Simulation summary

At the DFT (r2SCAN) level, Y2Zn15Ga2 (No. 166) shows a stiffness coefficient c11 of 166 GPa, a stiffness coefficient c12 of 52.0 GPa, a stiffness coefficient c13 of 51.8 GPa, a stiffness coefficient c33 of 196 GPa, a stiffness coefficient c44 of 67.2 GPa and a stiffness coefficient c14 of 0.8 GPa. According to DFT (r2SCAN), La2Sn5 (No. 65) has a stiffness coefficient c44 of 36.8 GPa, a stiffness coefficient c55 of 47.1 GPa and a stiffness coefficient c66 of 38.1 GPa. According to DFT (r2SCAN), Sc3AlO6 (No. 36) has a stiffness coefficient c11 of 354 GPa, a stiffness coefficient c12 of 79.3 GPa, a stiffness coefficient c13 of 101 GPa, a stiffness coefficient c22 of 292 GPa, a stiffness coefficient c23 of 98.2 GPa and a stiffness coefficient c33 of 398 GPa. According to DFT (r2SCAN), InSbO4 (No. 109) has a stiffness coefficient c11 of 386 GPa, a stiffness coefficient c12 of 3.1 GPa, a stiffness coefficient c13 of 136 GPa, a stiffness coefficient c33 of 393 GPa, a stiffness coefficient c44 of 83.9 GPa and a stiffness coefficient c66 of 18.1 GPa.